B20 cobalt monosilicide / r²SCAN / unit-cell edge length a: 4.383 angstrom; vs lab value: a = 4.447 Å (FeSi type (B20), X-ray diffraction)
Ga₆Nb₁₂BC₅ (space group P3̄1m) / optB88-vdW / average DOS within approximately ±0.4 eV of the Fermi level: 0.411 states/eV per atom
Pt5Ni4, (001) film, about 8 Å thick ({210} on the underlying cubic axes), with Ir for the outermost Ni / HSE06 (remark: doubtful) / WF: 5.24 eV
TaZn₂N₃ (space group Cmc2₁), (100) slab, film thickness 4.9 Å / HISS / electron affinity χ: 2.72 eV
FeHf₆Ge₂ (space group P31m), Fe_Ge× center, 27-atom supercell / LDA / average DOS within approximately ±0.4 eV of the Fermi level: 1.010 states/eV per atom
Sn₇In₆ (space group R3̄m) / r²SCAN / average DOS within approximately ±0.4 eV of the Fermi level: 0.470 states/eV per atom
Ni₂CaO₅ (space group Pmmn), (100) slab, film thickness 5.4 Å / r2SCAN+rVV10 / highest spin moment of any atom: 0.735 μB
SrNi2Zn3 (space group Cmcm) / TM / average DOS within approximately ±0.4 eV of the Fermi level: 0.535 states/eV per atom
Mn2Cr3AlSe8 (space group R-3m) / HSE06 / magnetic moment per atom: 1.36 μB per atom
La₆SbTe₃S₂ (space group C2/m), (010) slab, film thickness 6.5 Å / r²SCAN / surface energy σ: 0.86 J/m2
Bi₄Sc₅Se, (001)-oriented slab, about 15 Å thick, orientation given in the ordered crystal's axes, with indium in place of the outermost bismuth / optPBE-vdW / WF: 4.60 eV
Y2Ta3NbGe4 (space group C222) / SOGGA / average DOS within approximately ±0.4 eV of the Fermi level: 0.331 states/eV per atom
Ba5Ga5Sn (space group P-6m2), Hf substituting for Ba (14-fold site), 1 in 15 / HSE06 / substitutional energy: 2.02 eV
Cs2InCl5 (space group I4mm), neutral Cl vacancy (1-fold site), 32-atom cell / r²SCAN / calculated largest energy gap near the Fermi level: 1.895 eV / calculated energy separation between the highest filled and lowest empty states: 1.136 eV
Sc6As3Sb2Bi (space group C2/m) / r²SCAN / mean As–neighbor distance (6 nearest neighbors): 2.766 angstrom
Sb2Te2SeS (space group P-1) / PBEsol / heat of formation: -0.12 eV/atom
RhInNa₂O₄ (space group P2/m), Cd_In center, substituted fraction x = 1/4 / HSE06 / calculated largest energy gap near the Fermi level: 2.240 eV / total magnetic moment per cell: 1 μB / highest spin moment of any atom: 0.155 μB
CrW₂ (space group I4/mmm), (101) slab, film thickness 11.6 Å / r²SCAN / surface energy σ: 3.99 J/m2
NiAl2 (space group I4/mmm), (100) surface, 10.0 Å film / r²SCAN / surface energy σ: 1.68 J/m2
Ca₄K₄As₃P (space group I4mm) / HSE06 / ρ_calc: 2.394 g/cc / mean nearest-neighbour (NN) spacing: 3.040 angstrom / unit-cell edge length a: 7.202 angstrom / unit cell dimension c: 15.31 angstrom / mean As–neighbor distance (5 nearest neighbors): 3.023 angstrom / mean P–neighbor distance (5 nearest neighbors): 2.970 angstrom
cesium hexafluoroplatinate(IV) (space group Fm3̄m), (110) slab, film thickness 12.7 Å / vdW-DF-C09 (remark: doubtful: it includes the strain energy of another functional's geometry) / surface energy σ: 0.30 J/m2
Hf₂CaBaO₆ (space group Imm2) / r²SCAN / unit-cell edge length a: 5.835 angstrom / unit-cell parameter b: 8.135 angstrom / unit cell dimension c: 5.790 angstrom
Zr₄N₃ (space group I4/mmm), (100) slab, film thickness 6.8 Å / LDA / average DOS within approximately ±0.2 eV of the Fermi level: 0.506 states/eV per atom
rock-salt zirconium nitride, (001) slab, film thickness 20.5 Å / WC (remark: doubtful: it includes the strain energy of another functional's geometry) / surface energy σ: 1.64 J/m2
Cu₇Au₃ (space group C2/m), (100) slab, film thickness 13.3 Å / HSEsol (remark: doubtful: it includes the strain energy of another functional's geometry) / surface energy σ: 1.50 J/m2
InRh₂La₂ (space group P4/mbm), (100) slab, film thickness 3.8 Å / MS-B86bl (remark: doubtful: it includes the strain energy of another functional's geometry) / surface energy σ: 0.92 J/m2
AgNiSe₃ (space group C2/m), (010) slab, film thickness 5.8 Å / LDA / average DOS within approximately ±0.2 eV of the Fermi level: 0.344 states/eV per atom
AlInAu₂Te₄ (space group I4̄2m) / r2SCAN+SOC / V/N: 31.5 Å³ per atom
Mo₃Ti₄ (space group C2/m), (100) slab, film thickness 9.5 Å / HSE06 / average DOS within approximately ±0.2 eV of the Fermi level: 0.836 states/eV per atom
LaCoBN (space group P4/nmm), (100) surface, 9.2 Å film / HSE06 / WF: 2.90 eV
gallium antimonide, Ni_Ga center, substituted fraction x = 1/16 / LDA (remark: doubtful: the moment doesn't fit the electron count, so bands are partly filled on this k-mesh) / total magnetic moment per cell: 1.889 μB / highest spin moment of any atom: 0.709 μB
SnGe₄Se₄Te (space group R3m), (112̄0) slab, film thickness 6.0 Å / PBEsol / electron affinity χ: 4.28 eV